First-principles data

We ran rev-vdW-DF2 on the band of the antisymmetric deformation of GeH3 bonded to Si (mixed with the antisymmetric deformation of GeH3 bonded to Sn; 2 modes per cell) at the reacting site after the step Ge2H6(g) → GeH3* + GeH3* (at the two atoms of one dimer (bare Si and bare Sn)) on (2×1) Si(001) with H termination everywhere else (2.4 nm² cell) (remark: the product may have lower forms) and found that its intensity-weighted average harmonic wavenumber is 847 cm⁻¹.

We ran DD-RSH-CAM on Ba_Si in zinc-blende Ge0.5Si0.5 in F-43m (remark: not converged with the cell's size; a charge may not be stable; unreliable, as a larger cell changes the relaxation energy greatly) and found that its relaxation energy E_rel (hole capture, initial charge -1) is 0.17 eV.

We ran r2SCAN ΔSCF on r2SCAN+rVV10 geometries on a C atom (in C2H3O2, which has no bond to the surface; bonded to 3 H and C) of reacted acetic acid (split into C2H3O2 (with no bond to the surface) and H (on N)) on GaN(10-10) surface with every topmost Ga capped by one NH2 and every topmost N by one H (coverage 1.01 per nm²) (remark: not checked against measurements; other products may be lower) and found that its BE(C 1s) − BE(C 1s, C bonded to 3 H and C in AcOH gas) is -2.41 eV, its initial-state C 1s binding energy shift with respect to C bound to 3 H and another C in gaseous AcOH is -1.08 eV and its core-hole screening contribution to the C 1s binding energy shift with respect to C bound to 3 H and another C in gaseous AcOH is -1.33 eV.

We ran r2SCAN meta-GGA on In diffusion in fcc Cu along the Σ3 (111) symmetric tilt grain boundary with tilt axis [1-10] (remark: this method missed its lab check) and found that its diffusion barrier of the In_CuV_Cu pair along [1-10] is 0.81 eV and its diffusion barrier of the In_CuV_Cu pair along [11-2] is 0.81 eV.

We ran HISS on Te on O's site in alpha-Al2O3 in R-3c (net spin 1 μB at charge +1 and 0 μB at charge 0) (remark: from an extrapolated curve; such barriers missed their lab check, and real ones can be far lower) and found that its Eb,p (classical, CC diagram, q = 0 before capture) is 2.11 eV.

We ran rev-vdW-DF2 on the reaction H2* → 2 H* on Ru(0001) precovered with 5.9 CO per nm² (1.02 nm² cell) (remark: not checked against measurements) and found that its ΔrE for separately adsorbed species is -0.71 eV.

When Si_Ge–Hf_Ge in α-quartz GeO2 (charge 0, atom: Hf with 4 O at 1.94 Å, part of the defect) is calculated with HSE06 ΔSCF on r2SCAN geometries (remark: such values missed their lab check, which had only other elements; the frozen core may make Hf's shifts 10 to 20% too large), the ΔEB(Hf 4f) relative to Hf_Ge (q = 0) is 0.06 eV.

When an ordered monolayer of the thiol C6H5F9S (R-SH → RS* + ½ H2, R = 1H,1H,2H,2H-perfluorohexyl) on pristine (0001) facet of Co (2.72 molecules per nm², 1 per cell) is calculated with rev-vdW-DF2 (remark: this kind of calculation missed its lab check; such tilts were far too large), the chain tilt with respect to the substrate normal is 52 degrees.

When an In atom (bonded to 6 O; to 5 O without the defect; 1.99 Å from the defect) at an O vacancy (charge +2; the missing O was bonded to 2 In and 1 Ga; nearest metals In at 2.0 Å, Ga at 2.1 Å, In at 2.7 Å, Zn at 3.1 Å and Ga at 3.1 Å) in amorphous indium gallium zinc oxide with an atomic ratio of In:Ga:Zn = 4:1:1 is calculated with r2SCAN meta-GGA (remark: such values missed their lab check, which had only other elements; a learned potential made the glass), the C_Q(¹¹⁵In) is 145 MHz and the asymmetry parameter η of the electric field gradient tensor is 0.53.

We ran rev-vdW-DF2 on the band of the Mo-O stretch of O bonded to Mo (one mode per cell) at the reacting site after the step MoO2Cl* → MoO2* + Cl* (earlier: MoO2Cl2 dissociates at its bond to Cl) on bare anatase TiO2(101) (1.2 nm² cell) (remark: not checked against measurements; the product may have lower forms) and found that its infrared intensity per cell for polarization perpendicular to the surface is 66 km/mol.

We ran r2SCAN meta-GGA on an O atom (bonded to 3 In and 1 Ga; 3.62 Å from the defect) at an O vacancy (charge 0; the missing O was bonded to 1 In, 2 Ga and 1 Zn; nearest metals Ga at 1.5 Å, Zn at 1.8 Å, In at 2.3 Å, Ga at 2.8 Å and Zn at 3.1 Å) in amorphous indium gallium zinc oxide with an atomic ratio of In:Ga:Zn = 1:4:1 (remark: such values missed their lab check; a learned potential made the glass) and found that its electric quadrupole coupling constant C_Q of the O-17 nucleus is 3.42 MHz and its asymmetry parameter η of the electric field gradient tensor is 0.71.

When Sr/W co-doped tetragonal Hf0.5Zr0.5O2 (P42/nmc) with 6.25% Sr and 6.25% W on the cation sites (stress-free, one quasi-random Hf14Zr14Sr2W2O64 cell) is calculated with r2SCAN+rVV10 (remark: not checked against measurements; the tetragonal cell is distorted, and is tetragonal only on average), the theoretical energy band gap (counting any defect levels) is 3.20 eV.

We ran r2SCAN-D4/SMD//B3LYP-D4 on the cleavage of the Si–N bond of the silicon nitride cluster model SiF3-NHSiF3 by HF in aqueous solution (3 further explicit waters, etchant at 1 mol/L, associative path) (remark: this method missed its lab check; the change with temperature is unreliable; ωB97M-V's Si-N barriers are far below those from measured etch rates) and found that its log10 of the per-bond transition state theory rate in s⁻¹ at 80 °C in 1 M etchant is 8.3.

We ran r2SCAN ΔSCF on r2SCAN+rVV10 geometries on a surface O atom (bonded to Hf, and to Si of the adsorbate; accepting an H bond from O; 0.3 Å below the adsorbate-free surface's top heavy atom) beside the adsorbed product of the step O-H* + SiH2(NEt2)2 → O-SiH2(NEt2)* + HNEt2 on hydroxylated (-111) facet of m-HfO2 bearing 2.3 terminal and 2.3 bridging OH groups plus 2.3 adsorbed H2O per nm² (coverage 0.76 per nm²) (remark: its lab check passed, but had no case like this; the product may have lower forms) and found that its EB(O 1s) (adsorbate-free surface E_vac = 0, calibrated to one experimental line) is 535.56 eV, its EB(O 1s) − EB(substrate O 1s) is 0.82 eV, its O 1s initial-state shift vs. the substrate line is 0.15 eV and its final-state contribution to the O 1s core-level shift relative to the substrate peak is 0.67 eV.

We ran harmonic transition-state theory on RPBE//rev-vdW-DF2 on the splitting of surface-bound SiHCl3 into adsorbed SiCl3 and one hydrogen adatom on the silicon-terminated (110) face of Mo3Si precovered with 8.9 chlorine atoms per square nanometer (1.35 nm² cell) (remark: the layer rearranges into a higher form than its reference, and a lower one may exist; DFT didn't follow the whole path; may be too fast, as any rise to the separated fragments isn't counted; the reactant is unbound in this method, so this means little) and found that its log10 of the forward rate constant in s⁻¹ at 200 °C is -34.2, its log10 of the forward rate constant in s⁻¹ at 300 °C is -26.2 and its log10 of the forward rate constant in s⁻¹ at 400 °C is -20.6.

We ran rev-vdW-DF2 on CH3C(O)2CHC(CH)O adsorbed on Rh(100) (remark: this method missed its lab check) and found that its formation energy w.r.t. CH4(g) + H2O(g) + H2(g) is 5.32 eV.

We ran RPBE on B diffusion along the Σ5 (001) twist grain boundary in bcc Mo (remark: the same calculation in r2SCAN missed its lab check) and found that its energy of B in the substitutional position above its ground-state configuration there is 0.95 eV and its interstitial boron energy relative to the most stable boron state there is 0.00 eV.

When an O atom (in Cl2HO3Si; bonded to 2 O) of the adsorbed product of the step O-SiHCl2* + O3 → O-SiCl2(OOOH)* (earlier: SiHCl3 binds at O-H and loses Cl as HCl) on (101) face of alpha-cristobalite SiO2 carrying 4.9 hydroxyls per square nanometre as single silanols (coverage 0.61 per nm²) is calculated with PBEsol ΔSCF on r2SCAN+rVV10 geometries (remark: its lab check passed, but had no case like this; the product may have lower forms; less sure, as electrons probably drifted into a level that the hole pulls down), the EB(O 1s) (adsorbate-free surface E_vac = 0, calibrated to one experimental line) is 541.12 eV and the EB(O 1s) − EB(substrate O 1s) is 3.18 eV.

We ran r2SCAN ΔSCF on r2SCAN+rVV10 geometries on an N atom (bonded to 2 C and Ti, and to Zr of the surface; N-C 1.47 Å, N-Ti 2.05 Å, N-surface Zr 2.38 Å) of intact adsorbed Ti(NMe2)4 on hydroxylated monoclinic ZrO2(-111), with 4.5 bridging OH per nm² (coverage 0.75 per nm²) (remark: its lab check passed, but had no case like this; a bond of the surface opens) and found that its EB(N 1s) (adsorbate-free surface E_vac = 0, calibrated to one experimental line) is 402.54 eV.

We ran HSE06 hybrid DFT on interstitial Ti in Al7BN8 in Cm (an ordered alloy) (remark: a lower state may be missing; the guest may have taken a host atom's site; this method missed its lab check on levels) and found that its FWHM at 300 K of the luminescence from hole capture by a centre of charge +1 is 0.62 eV.

We ran r2SCAN+rVV10 on an F atom (bonded to Mo; accepting an H bond from O; one of 4 alike) of intact adsorbed MoF6 on hydroxylated hexagonal La2O3(0001), with 10.0 OH per nm² (coverage 0.83 per nm²) (remark: one of several forms of this termination; the surface is metastable, as it has a lower form; a bond of the surface opens) and found that its fluorine–molybdenum bond length is 1.91 Å, its H···A hydrogen-bond length (accepted from O) is 2.00 Å and its z − z(top heavy atom of the adsorbate-free surface) is 1.8 Å.

When a two-atom system of uncharged La and Re in free space (lowest electronic state found, head-on collision, by centre-of-mass energy) is calculated with scalar-relativistic MP2 (remark: not checked against measurements; lacks spin-orbit coupling, which matters here; far from CCSD(T), as second order isn't enough), the apsis of the collision at 1 eV is 1.769 Å, the apsis of the collision at 3 eV is 1.723 Å, the apsis of the collision at 10 eV is 1.622 Å and the apsis of the collision at 30 eV is 1.462 Å.

We ran r2SCAN+rVV10 on wurtzite ZnO with Li on 25% of the cation sites and Ga on 25% of the cation sites (stress-free, one quasi-random Zn24Li12Ga12O48 cell, lowest unconstrained path found for polarization reversal in 48 formula units) and found that its volume per cation at the transition state is 22.84 Å3, its lattice parameter ratio c/a of the transition-state structure is 1.594 and its theoretical energy band gap (at the transition state) is 1.03 eV.

We ran DFT (PBEsol) on Ni diffusing along the Rh(111)/TiN(111) CSL interface (Ti termination) (matched at 16:13 surface cells, rotated by 13.9°, TiN strained by -0.4% and -0.4%) (remark: the same calculation in r2SCAN missed its lab check; an idealized interface; metastable, as the host can rebuild around the defect) and found that its activation energy Q for diffusion parallel to [-101], incl. any defect formation is 3.61 eV, its activation energy Q for diffusion parallel to [1-21], incl. any defect formation is 3.61 eV, its activation energy difference relative to bulk diffusion, along the easiest direction is -0.16 eV and its activation enthalpy of s·δ·Dgb relative to volume diffusion, lowest-energy direction is -0.38 eV.

When gallium interstitial in amorphous Ti42Si8N50 (relaxed from the largest voids, mean over sites) is calculated with RPBE on r2SCAN geometries (remark: not checked against measurements; a learned potential made the glass; the glass settled further at some sites), the solution energy with respect to elemental bulk Ga is 0.63 eV.

We ran ωB97X-D3(BJ) on the gas-phase protolysis Ta(CH3O)2Br3 + CH3OH → Ta(CH3O)3Br2 + HBr and found that its d(Ta-Br) for the reacting bond of reactant 1 is 2.45 Å, its Ta-Br Mayer BO (reacting bond, reactant 1) is 1.10, its Hirshfeld charge q_Ta in reactant 1 is 0.62 e, its length of the hydrogen–oxygen bond that reacts in the second reactant is 0.96 Å and its Mayer's bond order for the reacting hydrogen-oxygen bond in the second-listed reactant is 0.98.

When the reaction Ir(MeCp)(chd)* → Ir(cyclo[C(CH2)CHCHCHCH])(chd)* + H* on Ir(100) (chd: 1,3-cyclohexadiene) is calculated with harmonic transition-state theory on RPBE//rev-vdW-DF2, the log₁₀ of the surface reaction probability per collision from the gas phase at 300 °C is 0.0.

When a recoiling Ga atom in InGaAs2 (CuAu-ordered zinc blende structure, bonded to 4 As, 144-atom cell at 0 K, kicked along [-0.41 -1 -0.02], 41° from pointing at a bonded neighbour, on a line that passes 1.3 Å from the As atom 4.7 Å ahead, one trajectory after a recoil of 24.8 eV) is calculated with r2SCAN molecular dynamics, the final N_vac(As) is 0.00, the final N_vac(Ga) is 1, the final N_vac(In) is 0.00, the number of surviving interstitials, off-site atoms and antisites is 1, the N_repl (same-species replacements) is 0.00 and the final PKA distance d_final from its starting site is 6.2 Å.

We ran r2SCAN meta-GGA on V_Ga–Mg_Ga in monoclinic Ga2O3 (on the Ga site with 4 O neighbours at a mean 1.84 Å and the Ga site with 6 O neighbours at a mean 2.00 Å, net spin 2 μB at charge -2 and 1 μB at charge -3, in a metastable form at charge -2) (remark: the pair isn't bound at some charges; an unsure charge correction; its two charges lie on unlike sites; from an extrapolated curve; such barriers missed their lab check, and real ones can be far lower) and found that its classical electron capture barrier at charge -2 from the configuration coordinate diagram is 0.25 eV.

When the gas-phase chlorination of allyl(dicarbonyl)cyclopentadienylmolybdenum by Al(CH3)2Cl, giving dicarbonylchlorido(cyclopentadienyl)molybdenum and Al(CH2CHCH2)(CH3)2 is calculated with PW6B95-D3(BJ)//ωB97X-D3(BJ) (remark: not checked against measurements), the ΔH of reaction at 298 K is 173.2 kJ mol⁻¹.

We ran r2SCAN+rVV10 on the band of the rock of CH2 bonded to two C (the higher in wavenumber of 2 such; one mode per cell) at the reacting site after the step Ru(chd)(CO)3 → Ru(chd)(CO)2* + CO (chd = 1,3-cyclohexadiene) on β-Si3N4(0001) with 6.0 NH2/nm² and 6.0 NH/nm² (1.5 nm² cell) (remark: the product may have lower forms) and found that its portion of the band attributable to the stated motion is 70 %.

When Sb on Y's site in cubic Y2O3 in Ia-3 (on the Y site with 6 O neighbours at a mean 2.28 Å, net spin 0 μB at charge 0 and 1 μB at charge -1, in a metastable form at charge -1) is calculated with DD-r2SCAN (remark: one charge is never the lowest (negative U); the host also self-traps holes; such values missed their lab check), the FWHM at 0 K of the luminescence from hole capture by a centre of charge -1 is 0.50 eV.